DFT results

Q: What does a dielectric-dependent hybrid + spin-orbit coupling give for β-Al0.75In0.25GaO3/β-Al1.5Ga0.5O3 on β-Al0.5Ga1.5O3(−201)?
A: The CBO (β-Al1.5Ga0.5O3 relative to β-Al0.75In0.25GaO3) is 0.726 eV, the theoretical energy gap of β-Al0.75In0.25GaO3 is 5.602 eV and the theoretical energy gap of β-Al1.5Ga0.5O3 is 6.791 eV.

Task: estimate the r²SCAN result for the interface between Zr3Nb and a-HfO2 (remark: a learned potential made the glass; this method failed a lab check: effective work function on HfO₂).
Answer: effective work function (EWF) 3.558 eV

Task: estimate the r²SCAN result for a film of TiGe2 on AlGaAs2(001).
Answer: specific interfacial energy 0.90 J/m^2

Q: What does r²SCAN give for a film of Ir2Si on Ga2AsP(110)?
A: The specific interfacial energy is 0.64 J/m^2.